Simulation summary

crystal  space group  theory  remark  result
tetragonal Ti$_2$AlCu  #123  EAM (force field)  doubtful: it relaxed to a cell whose proportions differ from the given one's by over 8%  elastic modulus C$_{44}$ 58.36 GPa; isotropic Poisson ratio (VRH) 0.340; longitudinal sound velocity v$_l$ (polycrystalline) 5.616 km/s; polycrystalline shear wave velocity 2.764 km/s; Θ$_D$ (elastic) 366.2 K
tetragonal NbAl$_2$Mn$_3$  #123  rMS-RPBEl  -  average DOS within approximately ±0.2 eV of the Fermi level 0.678 states/eV per atom; electron spin polarization in an energy window around E$_F$ -32.57 %; largest local spin magnetic moment μ$_{spin}$ 2.995 μB
orthorhombic Mg$_2$Cd$_3$S$_4$Se  #44  GGA-PBEsol  without LO-TO splitting  ω$_{max}$(Γ) 364 cm-1
hexagonal LiBC  #187  PET-OMat-S (machine-learned potential)  -  average volume per atom 7.7 Å3/atom